{"formula": "a shorted capacitor of tetragonal (P4mm) BaTiO3 (001) on SrO-ended SrRuO3(001) and under SrO-ended SrVO3(001)", "case": "17 cation planes thick, ending in TiO2, cubic perovskite SrRuO3 and cubic perovskite SrVO3 strained to fit the film, abrupt single-domain model, polarized away from the top interface, reached by spontaneous reversal from the opposite polarity, planes counted from the interface that the polarization points away from", "xc": "r2SCAN+rVV10", "remark": "not checked against measurements", "plane-resolved DOS at E = EF in cation plane no. 13 [per eV per cation]": 0.00034, "plane-resolved DOS at E = EF in cation plane no. 14 [per eV per cation]": 3.2e-05, "plane-resolved DOS at E = EF in cation plane no. 15 [per eV per cation]": 0.0048, "plane-resolved DOS at E = EF in cation plane no. 16 [per eV per cation]": 0.0014, "plane-resolved DOS at E = EF in cation plane no. 17 [per eV per cation]": 0.080}